Simulation summary

Within rev-vdW-DF2, the band of the Si-O stretch of O bonded to Si and Sn (mixed with the Sn-O stretch of O bonded to Si and Sn; one mode per cell) at the reacting site after the step O-SiMe3* + Sn(NMe2)4 → O-Sn(NMe2)3* + SiMe3(NMe2) (earlier: SiMe3(NMe2) binds at O-H and loses NMe2 as HNMe2) on hydroxylated (101) face of α-cristobalite SiO2 with 4.9 OH nm⁻² present as single silanols (1.6 nm² supercell) (remark: the product may have lower forms) is found to have a mean length of the stretching bonds of 1.612 Å.